Calculated properties

Calculations on a Ga atom (in C2H6Ga; bonded to 2 C, and to Ge of the surface) of reacted GaMe3 (split into C2H6Ga (on Ge) and CH3 (on Ge)) on germanium (100) surface in the 2×1 reconstruction with one hydrogen atom bonded to each dimer atom (adsorption density 0.78 nm⁻²) with PBEsol ΔSCF on r²SCAN+rVV10 geometries (remark: not checked against measurements; other products may be lower) yield a Ga 2p3/2 binding energy shift relative to Ga bonded to 3 C in gas-phase trimethylgallium of -1.31 eV.
With PBEsol ΔSCF on r²SCAN+rVV10 geometries, we obtain for a surface Ga atom (bonded to 4 O, and to N of the adsorbate; 1.0 Å below the adsorbate-free surface's top heavy atom; one of 2 alike) beside intact adsorbed In(NMe2)3 on InGaZnO4 (amorphous, 6.9 surface OH per nm²) (adsorption density 0.86 nm⁻²) (remark: its lab check passed, but had no case like this; one small patch, and a learned potential made the glass; the surface is metastable, as it has a lower form) an EB(Ga 2p3/2) − EB(substrate Ga 2p3/2) of 0.26 eV.
With r²SCAN ΔSCF on r²SCAN+rVV10 geometries, we obtain for a surface Ga atom (bonded to 3 N, and to O of the adsorbate; level with the adsorbate-free surface's top heavy atom) beside intact adsorbed O3 on bare GaN(10-10) (coverage 1.01 per nm²) (remark: its lab check passed, but had no case like this; at best metastable, as a reacted form is lower) an EB(Ga 2p3/2) − EB(substrate Ga 2p3/2) of 0.45 eV, a Ga 2p3/2 initial-state shift vs. the substrate line of 0.14 eV and a final-state relaxation term in BE(Ga 2p3/2) − BE(substrate Ga 2p3/2) of 0.31 eV.
With HSE06 ΔSCF on r²SCAN+rVV10 geometries, we obtain for a surface Ga atom (bonded to 3 As, and to N of the adsorbate; 0.2 Å below the adsorbate-free surface's top heavy atom; one of 2 alike) beside intact adsorbed Sn(NMe2)4 on GaAs(110) (clean surface) (adsorption density 0.74 nm⁻²) (remark: its lab check passed, but had no case like this; partly dissociated, with a bond stretched by over 18%) an EB(Ga 2p3/2) − EB(substrate Ga 2p3/2) of -0.06 eV.
With HSE06 ΔSCF on r²SCAN+rVV10 geometries, we obtain for a Ga atom (in C2H6Ga; bonded to 2 C, and to 2 O of the surface) of the adsorbed product of the step GaMe3 → GaMe2* + Me* on bare wurtzite ZnO(10-10) (coverage 0.75 per nm²) (remark: not checked against measurements; the product may have lower forms) a Ga 2p3/2 binding energy shift relative to Ga bonded to 3 C in gas-phase trimethylgallium of -0.83 eV.
With r²SCAN ΔSCF on r²SCAN+rVV10 geometries, we obtain for a Ga atom (in C2H6GaO; bonded to O and C, and to 2 O of the surface) of the adsorbed product of the step O-GaEt2* + H2O → O-GaEt(OH)* + C2H6 (earlier: GaEt3 binds at O-H and loses Et as C2H6) on OH-terminated β-Ga2O3(010) with 5.8 terminal and 5.8 bridging hydroxyls per nm² (adsorption density 0.73 nm⁻²) (remark: its lab check passed, but had no case like this; the product may have lower forms) an EB(Ga 2p3/2) − EB(substrate Ga 2p3/2) of 0.36 eV, a Ga 2p3/2 initial-state shift vs. the substrate line of 0.36 eV and a final-state relaxation term in BE(Ga 2p3/2) − BE(substrate Ga 2p3/2) of 0.00 eV.
Calculations on a Ga atom (bonded to 3 F, and to Cu of the surface) of intact adsorbed GaF3 on clean Cu(111) (adsorption density 1.14 nm⁻²) with r²SCAN ΔSCF on r²SCAN+rVV10 geometries (remark: not checked against measurements) yield an EB(Ga 2p3/2) + Φ(adsorbate-free surface) − EB(Ga 2p3/2 of Ga bonded to 3 F in gas-phase GaF3) of -6.01 eV, an initial-state Ga 2p3/2 binding energy shift (vs. Ga bound to 3 F in gaseous GaF3, work function of the adsorbate-free surface added) of -1.92 eV and a final-state (FS) term of the Ga 2p3/2 CLS (ref. Ga bound to 3 F in GaF3 gas, adsorbate-free surface WF added) of -4.09 eV.
With HSE06 ΔSCF on r²SCAN+rVV10 geometries, we obtain for a Ga atom (bonded to 3 C, and to O of the surface) of intact adsorbed GaEt3 on amorphous Al2O3 surface with F at an areal density of 7.2 atoms/nm² (adsorption density 0.90 nm⁻²) (remark: not checked against measurements; one small patch, and a learned potential made the glass; the surface is metastable, as it has a lower form; a bond of the surface opens) a ΔEB(Ga 2p3/2) referenced to Ga bonded to 3 C in gas-phase Ga(C2H5)3 of 1.18 eV.